{"formula": "KLaO2", "sg": "P4/nmm", "measured": "KLaO2 (α-NaFeO2 type, R-3m): density 4.72 g/cm³ (X-ray density)", "xc": "HSE06 hybrid DFT", "theoretical smallest valence-to-conduction band separation at the same k-point [eV]": 3.78, "calculated density [g/cm³]": 3.88}
{"formula": "RaBe2N2", "sg": "I4/mcm", "xc": "HSE06 hybrid DFT", "theoretical smallest valence-to-conduction band separation at the same k-point [eV]": 1.81}
{"formula": "LuAcS3", "sg": "Pnma", "xc": "HSE06 hybrid DFT", "theoretical smallest valence-to-conduction band separation at the same k-point [eV]": 1.51}
{"formula": "BeSiF6", "sg": "Imm2", "xc": "HSE06 hybrid DFT", "theoretical smallest valence-to-conduction band separation at the same k-point [eV]": 9.60}
{"formula": "CuAl3As2Se2", "sg": "P-4m2", "xc": "HSE06 hybrid DFT", "theoretical smallest valence-to-conduction band separation at the same k-point [eV]": 2.03}
{"formula": "Li2CuSb", "sg": "F-43m", "xc": "r2SCAN+rVV10", "theoretical smallest valence-to-conduction band separation at the same k-point [eV]": 1.50}
{"formula": "SrCa2Sb2", "sg": "P-3m1", "xc": "r2SCAN+rVV10", "theoretical smallest valence-to-conduction band separation at the same k-point [eV]": 2.18}
{"formula": "KLuZnTe3", "sg": "Cmcm", "xc": "r2SCAN+rVV10", "theoretical smallest valence-to-conduction band separation at the same k-point [eV]": 1.66}
{"formula": "ZnBr2", "sg": "R-3m", "xc": "HSE06 hybrid DFT", "theoretical smallest valence-to-conduction band separation at the same k-point [eV]": 4.62}
{"formula": "Ca2ScSbO6", "sg": "R3", "xc": "HSE06 hybrid DFT", "theoretical smallest valence-to-conduction band separation at the same k-point [eV]": 5.91}
{"formula": "Li4(BH4)Cl3", "sg": "P63cm", "xc": "HSE06 hybrid DFT", "theoretical smallest valence-to-conduction band separation at the same k-point [eV]": 7.54}
{"formula": "NaAlSe2", "sg": "I4/mcm", "xc": "HSE06 hybrid DFT", "theoretical smallest valence-to-conduction band separation at the same k-point [eV]": 3.51}
{"formula": "LiCa2AuP2", "sg": "Pnma", "xc": "HSE06 hybrid DFT", "theoretical smallest valence-to-conduction band separation at the same k-point [eV]": 1.12, "theoretical band gap with SOC [eV]": 1.08}
{"formula": "KSbF4", "sg": "P4/nmm", "xc": "HSE06 hybrid DFT", "theoretical smallest valence-to-conduction band separation at the same k-point [eV]": 1.45}
{"formula": "sulvanite-type Cu3TaS4", "sg": "P-43m", "xc": "HSE06 hybrid DFT", "theoretical smallest valence-to-conduction band separation at the same k-point [eV]": 3.44}
{"formula": "ordered Hg2AsBr0.5Cl0.5", "sg": "Pmma", "xc": "HSE06 hybrid DFT", "theoretical smallest valence-to-conduction band separation at the same k-point [eV]": 1.15}
{"formula": "Cd2AsCl2", "sg": "C2/m", "xc": "HSE06 hybrid DFT", "theoretical smallest valence-to-conduction band separation at the same k-point [eV]": 2.97}
{"formula": "GaAl2AsSe3", "sg": "Cm", "xc": "HSE06 hybrid DFT", "theoretical smallest valence-to-conduction band separation at the same k-point [eV]": 1.94}
{"formula": "Na2CO3", "sg": "Cc", "xc": "HSE06 hybrid DFT", "theoretical smallest valence-to-conduction band separation at the same k-point [eV]": 6.19}
{"formula": "Li5Cu3Co2O10", "sg": "R-3m", "xc": "r2SCAN+U", "theoretical smallest valence-to-conduction band separation at the same k-point [eV]": 1.18}
{"formula": "RbOsReO8", "sg": "I-4", "xc": "r2SCAN meta-GGA", "theoretical smallest valence-to-conduction band separation at the same k-point [eV]": 2.78}
{"formula": "Sm3WO6(BO3)", "sg": "P63", "xc": "HSE06 hybrid DFT", "remark": "4f levels left out", "theoretical smallest valence-to-conduction band separation at the same k-point [eV]": 4.93}
{"formula": "CuAuCl4", "sg": "C2/c", "xc": "rev-vdW-DF2", "theoretical smallest valence-to-conduction band separation at the same k-point [eV]": 0.40}
{"formula": "ZnGaSiN3", "sg": "Cc", "xc": "HSE06 hybrid DFT", "theoretical smallest valence-to-conduction band separation at the same k-point [eV]": 4.50, "calculated density [g/cm³]": 5.33}